DFT results

PBEsol on HSE06 geometries run on wurtzite AlN (space group P63mc), C on N's site next to Li on Al's site, charge 0, spin 1/2, about Cs symmetry, nucleus: Li with 3 N at 1.89 to 2.00 Å, part of the defect, 3.36 Å from the atom with the most spin (remark: this charge is never the stable one) finished: a_iso(⁷Li) = 0.00 MHz, ⁷Li dipolar hyperfine coupling T (A∥ = a_iso + 2T) = 0.51 MHz, ⁷Li quadrupolar coupling constant CQ = -0.48 MHz, net spin within the atom's Voronoi cell = 0.000 electrons
r2SCAN on HSE06 geometries run on m-HfO2, N_O-Li_i, charge +1, spin 1/2, on the O site with 3 Hf at a mean 2.08 Å, about C1 symmetry, nucleus: Li with 4 O at 1.81 to 2.27 Å, 1 N at 2.11 Å and 3 Hf at 2.46 to 2.75 Å, part of the defect, 2.11 Å from the atom with the most spin (remark: this charge is never the stable one) finished: a_iso(⁷Li) = -2.03 MHz, ⁷Li dipolar hyperfine coupling T (A∥ = a_iso + 2T) = 2.23 MHz, ⁷Li quadrupolar coupling constant CQ = 0.24 MHz, net spin within the atom's Voronoi cell = 0.001 electrons
DD-PBE0 on HSE06 geometries run on MgO (space group Fm-3m), Ga on Mg's site next to Li on Mg's site, charge +1, spin 1/2, about Cs symmetry, nucleus: Li with 6 O at 1.96 to 2.31 Å, part of the defect, 2.31 Å from the atom with the most spin (remark: HSE06, which gave the structure, may spread the hole too far) finished: a_iso(⁷Li) = -5.37 MHz, ⁷Li dipolar hyperfine coupling T (A∥ = a_iso + 2T) = 2.32 MHz, ⁷Li quadrupolar coupling constant CQ = -0.08 MHz, net spin within the atom's Voronoi cell = 0.001 electrons